At the B3LYP-D4/C-PCM with no outer waters level, aqueous [MnCl2(H2O)4] (octahedral, sextet) shows a shortest bond length from Mn to Cl of 2.454 Å, a longest bond length from Mn to Cl of 2.468 Å, a shortest bond length from Mn to water of 2.267 Å and a longest bond length from Mn to water of 2.276 Å.